Computed values

r2SCAN+rVV10 gives a gain peak (mostly the Si-H stretch of SiH3 bonded to O; the lower in wavenumber of 2 such) in the infrared difference spectrum (after less before, reacting groups only, field normal to the surface, 20 cm-1 line width) of the step O-H* + SiH3(NiPr2) → O-SiH3* + HNiPr2 on α-cristobalite SiO2(101) surface with 4.9 single silanol groups per nm² (1.6 nm² cell) (remark: not checked against measurements; the product may have lower forms) an IR band strength gained per cell, quoted for a single line with the same peak height of 13 km/mol.

r2SCAN+rVV10 predicts that a gain peak (mostly the rock of CH3 bonded to N; the lower in wavenumber of 2 such) in the infrared difference spectrum (after less before, reacting groups only, field normal to the surface, 20 cm-1 line width) of the step Si-H* + HfCp(NMe2)3 → Si-Hf(C5H5)(NMe2)2* + HNMe2 on hydrogen-terminated silicon (100)-(2×1) with one hydrogen atom at each end of every dimer (1.2 nm² cell) (remark: not checked against measurements; this method's intensities are noisy on Si and Ge, and weak ones by twofold or more; the product may have lower forms) has an IR band strength gained per cell, quoted for a single line with the same peak height of 1.8 km/mol.